Relaxed structures from a DFT study of the reaction Si-C + H2S → Si-SH + H-C of one molecule with one Si-C bond in hydrogenated amorphous silicon carbide (SiC:H) with 42% H (modelled as Si40C44H60)

They can include metastable forms, forms that only their symmetry keeps from distorting, and reference structures, such as a clean host or a free molecule. Many lattices were held, and may come from another functional. Learned potentials proposed many of the starting structures, and made any amorphous part.

A cell of the film after the reaction (44 C, 62 H, 1 S and 40 Si atoms), relaxed in r2SCAN+rVV10:
147
Lattice="11.4474 0.0899 0.2457 0.0923 10.924 -0.1013 0.2457 -0.1011 11.2469" pbc="T T T"
C 1.921 2.515 0.141
Si 3.047 0.991 0.226
C 3.399 5.412 0.448
H 6.302 9.411 0.361
H 2.809 9.511 0.394
C 2.148 10.39 0.422
H 5.369 0.517 0.882
Si 5.187 5.856 0.902
C 10.591 2.088 1.031
H 7.36 2.763 1.009
C 9.534 5.072 1.002
C 8.629 8.112 0.967
Si 10.477 8.71 1.002
H 10.554 5.449 1.159
H 4.92 7.267 1.226
C 4.507 0.946 1.409
H 2.927 5.367 1.442
H 11.308 7.544 1.415
Si 9.545 0.592 1.525
H 5.498 3.631 1.593
Si 0.747 2.544 1.659
H 4.803 1.913 1.814
H 9.12 4.884 2.005
Si 1.214 10.416 2.033
H 7.087 10.02 2.145
C 5.68 4.544 2.178
C 10.793 10.159 2.172
H 4.293 0.28 2.252
H 0.69 3.888 2.3
H 6.763 4.572 2.346
H 2.097 8.142 2.34
H 7.242 1.1 2.364
H 5.473 8.14 2.59
Si 7.721 8.782 2.636
C 1.32 1.219 2.847
C 8.239 1.177 2.81
H 6.479 6.728 2.753
H 8.456 2.247 2.92
C 2.162 9.062 2.938
H 3.218 9.365 2.93
H 2.382 1.406 3.056
C 6.29 7.716 3.178
H 3.391 4.894 3.455
H 10.726 7.942 3.534
H 8.529 6.216 3.623
H 0.81 1.307 3.81
H 4.825 1.832 3.766
Si 4.757 4.391 3.774
Si 10.444 9.358 3.855
H 7.858 3.61 4.041
H 1.912 8.811 3.966
H 10.532 4.427 4.135
H 0.772 6.878 4.091
C 8.633 9.421 4.193
C 4.701 2.614 4.519
Si 8.262 0.453 4.561
H 10.532 1.577 4.559
H 4.97 9.978 4.644
C 8.65 6.307 4.711
Si 5.49 7.36 4.849
H 4.106 7.882 4.773
C 0.349 6.563 5.045
C 7.688 3.559 5.122
H 2.454 4.436 5.087
C 5.497 5.506 5.095
Si 10.353 5.501 5.168
H 0.914 9.951 5.167
H 2.386 1.172 5.278
C 9.814 1.429 5.372
Si 8.328 8.001 5.468
C 11.32 9.715 5.523
Si 6.191 2.509 5.609
Si 7.301 5.311 5.577
H 1.097 5.962 5.572
C 6.736 0.733 5.769
Si 3.304 2.209 5.813
Si 5.798 10.031 5.887
C 2.84 3.96 5.989
H 2.865 6.461 6.044
Si 9.178 3.071 6.117
C 6.547 8.227 6.153
H 8.201 10.007 6.268
Si 11.251 8.061 6.438
Si 4.502 4.751 6.511
Si 10.309 0.093 6.61
H 2.17 4.189 6.814
C 10.17 4.634 6.832
C 9.481 7.776 6.954
C 8.751 10.461 7.08
H 0.688 2.734 7.203
S 3.488 6.511 7.235
C 5.64 3.406 7.265
H 4.316 8.929 7.357
Si 7.539 0.951 7.463
C 7.457 5.746 7.474
C 4.818 9.899 7.452
H 1.35 6.847 7.559
H 4.044 10.636 7.609
C 3.459 1.778 7.704
C 8.416 2.588 7.67
C 0.772 7.753 7.746
Si 9.251 6.101 7.792
H 1.524 8.535 7.908
H 2.861 0.905 7.976
Si 6.524 7.399 7.979
H 2.858 2.626 8.082
Si 11.411 3.949 8.099
Si 7.191 4.001 8.109
H 0.4 0.736 8.224
H 0.936 4.92 8.206
Si 8.915 9.056 8.191
C 10.818 0.478 8.366
Si 5.077 2.185 8.61
Si 9.664 1.9 8.87
C 6.472 0.86 8.996
H 4.204 7.814 9.038
Si 5.928 10.033 8.968
H 2.067 10.108 8.957
C 7.357 8.732 9.124
C 5.056 7.161 9.216
H 4.677 6.139 9.315
H 2.717 4.254 9.397
C 9.848 6.364 9.634
Si 11.48 7.458 9.65
Si 10.219 10.154 9.643
C 10.831 3.087 9.738
H 10.367 5.408 9.835
H 3.815 0.734 10.096
H 1.015 6.493 10.118
Si 7.971 1.194 10.239
H 6.766 6.308 10.158
H 5.439 7.475 10.188
H 5.071 9.802 10.151
Si 1.29 10.282 10.215
C 5.027 3.103 10.265
Si 6.787 3.947 10.349
Si 0.552 1.762 10.496
C 11.397 9.078 10.572
Si 3.311 3.788 10.682
H 5.214 2.295 10.983
C 6.974 5.69 11.029
Si 7.887 9.123 10.995
C 8.954 10.718 11.023
C 7.972 2.783 11.227
H 3.186 6.175 11.198
Si 8.789 6.289 11.342
Si 9.816 3.314 11.385
